r2SCAN meta-GGA predicts that Pd$_6$ZrSi$_4$ (space group No. 187) has a resistivity–mean free path product along the worst axis of 29.1 ×10⁻¹⁶ Ω m². r2SCAN meta-GGA gives In$_4$ZnAu$_3$La$_2$ (space group No. 115) an occupation n_5d per La atom of 2.1, an occupied La 5d band center relative to the Fermi level of -2.07 eV, an occupation n_4f per La atom of 0.1, an occupied La 4f band center relative to the Fermi level of -1.50 eV, an occupation n_5d per Au atom of 9.6 and an occupied Au 5d band center relative to the Fermi level of -4.92 eV.